r2SCAN meta-GGA run on L10 NiFe (P4/mmm) finished: density of states within about 0.2 eV of the Fermi level = 0.572 states/eV per atom, mean Fermi velocity = 5.207 10⁵ m/s, spin polarisation near the Fermi level = -50.79 %, largest spin moment on one atom = 2.842 μB; vs measured: Fe0.5Ni0.5 (alloy, Fm-3m): ordered moment 2.6 μB (for Fe, neutron diffraction and magnetometry)
r2SCAN meta-GGA run on MoS2Se2V (P-6m2) finished: density of states within about 0.2 eV of the Fermi level = 0.272 states/eV per atom, spin polarisation near the Fermi level = -45.91 %, largest spin moment on one atom = 0.964 μB
DFT (PBE) run on MoNbP3Ta (P3m1) finished: density of states within about 0.2 eV of the Fermi level = 0.382 states/eV per atom
vdW-DF-cx run on BiCuSe2 (Pmmn) (remark: doubtful: it includes the strain energy of another functional's geometry) finished: energy of formation = -0.21 eV/atom; vs measured: BiCuSe2 (phase not stated): formation enthalpy -105.9 kJ/mol (298 K, EMF)
r2SCAN meta-GGA run on Se2Te2VW (P3m1) (remark: doubtful: it includes the strain energy of another functional's geometry) finished: energy of formation = -0.45 eV/atom
DFT-LDA run on MnZn3 (P4/mmm), +1.6% equibiaxial strain in (001), other strain components zero finished: net moment = 0.00 μB/atom
PET-OMat-S (machine-learned potential) run on Ni3Pt (C2/m), under uniaxial strain of +0.5% in the [001] direction finished: energy relative to the unstrained cell = 0.202 meV/atom, uniaxial stress, positive in tension = 1.107 GPa
PET-MAD-S 1.6 (machine-learned potential) run on KO2Tl (R-3m) finished: volume = 15.7 Å³/atom
HSE06 hybrid DFT run on ZnHF (F-43m) finished: calculated band gap = 3.50 eV
rev-vdW-DF2 run on InBAl2As4 (Pm), -1.6% uniaxial strain along [100] finished: calculated smallest direct gap = 0.541 eV
PET-MAD-S 1.6 (machine-learned potential) run on AlGaIn2P4 (Cm) finished: volume = 22.9 Å³/atom
DFT-LDA run on B2ClLaO4 (P-1), at 8 GPa (remark: doubtful) finished: hole mass (harmonic mean over directions) = 1.897 m_e
DFT (PBE) run on TaNbV3Mn (R3m) finished: lattice constant a = 5.043 Å, lattice constant c = 12.00 Å, density = 9.081 g/cm³, mean distance to the nearest neighbour = 2.610 Å
MS2 run on CoNiOsSi6 (Imm2) finished: density of states within about 0.2 eV of the Fermi level = 0.330 states/eV per atom
PET-MAD-S 1.6 (machine-learned potential) run on MoSeTe, isolated sheet, in-plane strain: +1%, biaxial finished: energy relative to the unstrained cell = 2.405 meV/atom, mean in-plane stress, positive in tension = 1.102 N/m
DFT (PBE) run on Fe2HfMgPt2 (Imm2), +2% equibiaxial strain in (001), other strain components zero finished: net moment = 0.84 μB/atom